First-principles data

formula  symmetry  case  functional  lowest optical phonon at the zone centre (negative if imaginary) [cm⁻¹]
Sb2Se2Te  R-3m, no. 166  -3% uniaxial strain parallel to [11-20]  LDA  58.91